Calculations on monoclinic Li₂Mn₂CrO₆ (P2₁) with r²SCAN+U yield an E_form of -2.1 eV per atom.
Calculations on orthorhombic WRhPt₄ (Pmmm) with r²SCAN yield an average W Bader charge of 1.23 e, an average Rh Bader charge of 0.23 e and an average Pt Bader charge of -0.37 e.
Calculations on tetragonal VCr₅Si₂ (P4̄m2) with r²SCAN (remark: metallic, and in good metals electrons carry most of the heat) yield a bulk-to-shear modulus ratio of 1.09, a longitudinal wave velocity of 7.62 km s⁻¹, a transverse sound velocity of 4.90 km s⁻¹, a Debye velocity of 5.38 km s⁻¹, a θ_Debye of 708 K and a minimal lattice thermal conductivity (k_min) of 1.9 W/m·K.
With r²SCAN, we obtain for tetragonal Ba₂Sr₂In₂N (I4₁/amd) a ⟨V_Bader⟩(Ba) of 29.7 Å3, a ⟨V_Bader⟩(Sr) of 22.6 Å3, a ⟨V_Bader⟩(In) of 49.8 Å3 and a ⟨V_Bader⟩(N) of 20.9 Å3.
With r²SCAN, we obtain for tetragonal Ba₂PtGaAl₂ (P4mm) a mean atomic volume of 28 Å³ per atom.
With r²SCAN, we obtain for tetragonal La₂Ir₄GaSi₃ (P4̄m2) a real part of the relative permittivity at 633 nm of 0.13 and an Im(ε) at 633 nm of 15.
Calculations on LaScAu4Al2 (R-3m) with r²SCAN yield a real part of the relative permittivity at 633 nm of -10 and an Im(ε) at 633 nm of 14.
With r²SCAN, we obtain for monoclinic AuSnF (C2) a C44 of 12.3 GPa, a C55 of 13.3 GPa, a C66 of 20.2 GPa, a C15 of -4.3 GPa, a C25 of -0.9 GPa and a C35 of -5.3 GPa.